the gas-phase reaction WF6 → WF5 + F | PBE0-D3(BJ) | Δ$_{r}$H(298 K) 481.4 kJ/mol | entropy change of the reaction at 298 K and 1 bar 179 J/(mol K)
the gas-phase reaction Sc(NMe2)3 + H2O → Sc(NMe2)2(OH) + HNMe2 | PBE0-D3(BJ) (remark: not checked against measurements; a structure keeps a stray imaginary mode) | ΔH$_{rxn}$ at 298 K -68.6 kJ/mol | ΔrS(298 K, 1 bar) 37 J/(mol K)
gas-phase reaction Rh(CH2CHCH2)3 → Rh(CH2CHCH2) + CH2CHCH2CH2CHCH2 | CCSD(T)//PBE0-D3(BJ) (remark: not checked against measurements) | Δ$_{r}$H(298 K) 233.0 kJ/mol
gas-phase reaction AsH2I → AsH + HI | CCSD(T)//PBE0-D3(BJ) (remark: not checked against measurements) | ΔH$_{rxn}$ at 298 K 190.6 kJ/mol
gas-phase reaction C2H4 → CH2CH + H | PBE0-D3(BJ) | Δ$_{r}$H(298 K) 447.1 kJ/mol | entropy change of the reaction at 298 K and 1 bar 129 J/(mol K)
gas-phase reaction Sn(dmamp)2 + HF → SnF(dmamp) + Hdmamp, dmamp: 1-dimethylamino-2-methyl-2-propoxo | ωB97M(2)//PBE0-D3(BJ) (remark: not checked against measurements) | ΔH$_{rxn}$ at 298 K -16.3 kJ/mol
gas-phase reaction Al(C2H5)2F → Al(C2H5)(CH2)F + CH3 | PBE0-D3(BJ) (remark: not checked against measurements) | Δ$_{r}$H(298 K) 338.7 kJ/mol | entropy change of the reaction at 298 K and 1 bar 162 J/(mol K)
the gas-phase reaction Al(C2H5)2Br → Al(C2H5) + CH3CH2Br | PBE0-D3(BJ) (remark: not checked against measurements) | Δ$_{r}$H(298 K) 319.7 kJ/mol | entropy change of the reaction at 298 K and 1 bar 162 J/(mol K)
the gas-phase protolysis Al(CH3)3 + N2H4 → Al(NH2NH)(CH3)2 + CH4 | PW6B95-D3(BJ)//ωB97X-D3(BJ) | Δ$_{r}$H(298 K) -105.8 kJ/mol
gas-phase reaction Si(OCH3)3(CH2CH2CH3) + Si(O)(OSiH3)2 → Si(OCH3)(OSiH3)2(OSi(OCH3)2(CH2CH2CH3)), second reactant: a molecular model of a silanone, which is an Si=O; surface modeled: silica | PW6B95-D3(BJ)//ωB97X-D3(BJ) (remark: not checked against measurements) | Δ$_{r}$H(298 K) -336.4 kJ/mol
gas-phase reaction Co(CH2CHCH2)(CO)3 → Co(CH2CHCH2)(CO)2 + CO | CCSD(T)//PBE0-D3(BJ) (remark: the same calculation in ωB97M-V missed its lab check; a large T1 diagnostic) | Δ$_{r}$H(298 K) 108.0 kJ/mol
the gas-phase silylation SiHCl3 + Si2H6 → SiH3SiCl3 + SiH4 | CCSD(T)//ωB97X-D3(BJ) (remark: not checked against measurements) | Δ$_{r}$H(298 K) -1.6 kJ/mol
gas-phase reaction Al(CH2CHCH2)(CH3)2 → Al(CH2CHCH2)(CH3) + CH3 | CCSD(T)//PBE0-D3(BJ) (remark: not checked against measurements) | Δ$_{r}$H(298 K) 331.1 kJ/mol
gas-phase reaction TeEt2 + HF → TeEtF + C2H6 | r2SCAN-D4//PBE0-D3(BJ) (remark: not checked against measurements) | ΔH$_{rxn}$ at 298 K -1.6 kJ/mol
gas-phase reaction Al(acac)I2 → AlI2 + acac, acac: acetylacetonate | PBE0-D3(BJ) (remark: not checked against measurements) | Δ$_{r}$H(298 K) 543.7 kJ/mol | entropy change of the reaction at 298 K and 1 bar 219 J/(mol K)
gas-phase reaction Al(N(CH3)2)Br2 → Al(N(CH3)2)Br + Br | r2SCAN-D4//PBE0-D3(BJ) (remark: not checked against measurements) | Δ$_{r}$H(298 K) 414.7 kJ/mol